First-principles data

With r2SCAN meta-GGA, we obtain for Rb3KHg2F9 (space group P-3m1, #164) a Curie temperature of 106 K and a magnon bandwidth of 1200 meV.
Calculations on amorphous Fe89Hf11 (at.%) with r2SCAN meta-GGA (remark: a learned potential made the glass) yield a Young's modulus E of 131.492 GPa.
With r2SCAN meta-GGA, we obtain for SrPtZn4 (space group P-6m2, #187) an electric field gradient Vzz at Pt of -6.31 ×10²¹ V/m² and a quadrupole asymmetry parameter for platinum of 0.00.
With r2SCAN + spin-orbit coupling, we obtain for HfCrAl (space group Imma) a magnetic anisotropy constant K of 1.11 MJ/m³ and a MAE of 0.35 meV per magnetic atom.
Calculations on Na4Pu3TiS8 (space group C2/m, #12) with r2SCAN meta-GGA yield an atomization energy per atom of 4.47 eV/atom and a theoretical density of 5.19 g/cc.
With r2SCAN+rVV10, we obtain for a tetragonal NbP (001)/cubic GaAs (110) junction an interface dipole of -0.21 eV.
With r2SCAN meta-GGA, we obtain for Cr3NiIr4 (space group I4/mmm) an Ir quadrupolar coupling constant CQ (absolute value) of 180 MHz and an Ir NQR frequency ν_NQR (highest line) of 89.9 MHz.
With r2SCAN meta-GGA, we obtain for LaCoN3 (space group P-1, #2) a one-dimensional r.m.s. amplitude of vibration of lanthanum atoms at 298 K of 0.092 angstrom, a one-dimensional r.m.s. amplitude of vibration of cobalt atoms at 298 K of 0.097 angstrom and a one-dimensional r.m.s. amplitude of vibration of nitrogen atoms at 298 K of 0.113 angstrom.
Calculations on Fe2PtAu (space group P4/mmm, #123) with r2SCAN meta-GGA yield an Au quadrupolar coupling constant CQ (absolute value) of 11.3 MHz and an Au NQR frequency ν_NQR (highest line) of 5.63 MHz.
With r2SCAN+rVV10, we obtain for Cu2ZnSnTe2Se2 (space group Fmm2, #42) an rms displacement of Cu along the a axis at 298 K of 0.131 angstrom, a √⟨u_b²⟩ of Cu at 298 K of 0.134 angstrom, an rms vibrational amplitude of copper in the c direction at 298 K of 0.136 angstrom, an rms displacement of Zn along the a axis at 298 K of 0.124 angstrom, a √⟨u_b²⟩ of Zn at 298 K of 0.121 angstrom and an rms vibrational amplitude of zinc in the c direction at 298 K of 0.120 angstrom.
With HSE06 hybrid DFT, we obtain for the As interstitial in elemental silicon a zero-phonon line energy E_ZPL for capture of an electron by the defect with charge +1 of 0.67 eV, a Franck–Condon relaxation energy on electron trapping by the +1 charge state of 0.19 eV, an average phonon energy ⟨ħω⟩ for electron trapping at a defect of charge +1 of 30 meV, an emission peak energy for radiative electron capture in charge state +1 of 0.48 eV and a 300 K emission peak width (FWHM) for capture of a CBM electron by the +1 charge state of 0.24 eV.
Calculations on Sr2Ir2CuSi3 (space group Amm2, #38) with r2SCAN meta-GGA yield an E above hull of 38 meV/atom.